[Ge(C3H2O4)2(H2O)2](aq) (octahedral, singlet, ligand bound by 4 carboxyl O; ligand, in any protonation state: malonate) was studied in ωB97M-V/SMD//B3LYP-D4 with 12 explicit outer waters, where its total IAO charge on the outer water molecules equals 0.19 e.

aqueous [In(C4H13N3)(H2O)3]³⁺ (octahedral, singlet, ligand bound by 3 amine N; ligand, in any protonation state: diethylenetriamine) was studied in ωB97M-V/SMD//B3LYP-D4 with 12 explicit outer waters, where its total IAO charge on the outer water molecules equals 0.58 e.

aqueous [VO2(O2)(OH)]²⁻ (roughly trigonal bipyramidal, singlet, ligand bound by 2 O; ligand, in any protonation state: peroxide) was studied in ωB97M-V/SMD//B3LYP-D4 with 12 explicit outer waters, where its total IAO charge on the outer water molecules equals -0.51 e.

aqueous [Cu(C2H3N3)(H2O)2]⁺ (T-shaped, singlet, ligand bound by 1 ring N, protonated at ring N; ligand, in any protonation state: 1,2,3-triazole) was studied in ωB97M-V/SMD//B3LYP-D4 with 12 explicit outer waters, where its total IAO charge on the outer water molecules equals 0.22 e.

Within ωB97M-V/SMD//B3LYP-D4 with 12 explicit outer waters, the dication [Pb(C3H4N2)(H2O)3]²⁺ in water (seesaw, singlet, ligand bound by 1 ring N, protonated at ring N; ligand, in any protonation state: imidazole) is found to have a total IAO charge on the outer water molecules of 0.45 e.

[Si(H3SiO4)(OH)3](aq) (tetrahedral, singlet, ligand bound by 1 O, protonated at O ×3; ligand, in any protonation state: silicate) was studied in ωB97M-V/SMD//B3LYP-D4 with 12 explicit outer waters (remark: a structure keeps a stray imaginary mode), where its total IAO charge on the outer water molecules equals 0.29 e.

the dication [Pb(C2H3N3)(H2O)5]²⁺ in water (pentagonal pyramidal, singlet, ligand bound by 1 ring N, protonated at ring N; ligand, in any protonation state: 1,2,4-triazole) was studied in ωB97M-V/SMD//B3LYP-D4 with 12 explicit outer waters, where its total IAO charge on the outer water molecules equals 0.50 e.

Within ωB97M-V/SMD//B3LYP-D4 with 12 explicit outer waters, [Ce(C2H3O2)2(H2O)6]+ (solvent: water) (capped square antiprismatic, doublet, ligand bound by 3 carboxyl O; ligand, in any protonation state: acetate) is found to have a total IAO charge on the outer water molecules of -0.02 e.

[Ti(C2H3O3)(OH)3(H2O)](aq) (octahedral, singlet, ligand bound by 1 alcohol OH and 1 carboxyl O, protonated at coordinated alcohol O; ligand, in any protonation state: glycolate) was studied in ωB97M-V/SMD//B3LYP-D4 with 12 explicit outer waters, where its total IAO charge on the outer water molecules equals 0.14 e.

[Mg(C3H2O4)(H2O)4](aq) (octahedral, singlet, ligand bound by 2 carboxyl O; ligand, in any protonation state: malonate) was studied in ωB97M-V/SMD//B3LYP-D4 with 12 explicit outer waters, where its total IAO charge on the outer water molecules equals 0.06 e.

[Zn(C2H3O2)(H2O)5]+ (solvent: water) (octahedral, singlet, ligand bound by 1 carboxyl O; ligand, in any protonation state: acetate) was studied in ωB97M-V/SMD//B3LYP-D4 with 12 explicit outer waters, where its total IAO charge on the outer water molecules equals 0.23 e.

Within ωB97M-V/SMD//B3LYP-D4 with 12 explicit outer waters, [MoCl(OH)3(H2O)2](aq) (octahedral, triplet) is found to have a total IAO charge on the outer water molecules of 0.07 e.

Within ωB97M-V/SMD//B3LYP-D4 with 12 explicit outer waters, the dication [Pb(NH3)(H2O)5]²⁺ in water (pentagonal pyramidal, singlet) is found to have a total IAO charge on the outer water molecules of 0.37 e.

Within ωB97M-V/SMD//B3LYP-D4 with 12 explicit outer waters, [Al(HO2)3(H2O)3](aq) (octahedral, singlet, ligand bound by 3 O, protonated at O ×3; ligand, in any protonation state: peroxide) is found to have a total IAO charge on the outer water molecules of 0.08 e.

Within ωB97M-V/SMD//B3LYP-D4 with 12 explicit outer waters, [Ti(HCO3)(OH)3(H2O)2](aq) (octahedral, singlet, ligand bound by 1 O, protonated at O; ligand, in any protonation state: carbonate) is found to have a total IAO charge on the outer water molecules of 0.26 e.

Within ωB97M-V/SMD//B3LYP-D4 with 12 explicit outer waters, the dication [Cr(C6H5N3)(OH)(H2O)4]²⁺ in water (octahedral, quartet, ligand bound by 1 ring N, protonated at ring N; ligand, in any protonation state: benzotriazole) is found to have a total IAO charge on the outer water molecules of 0.52 e.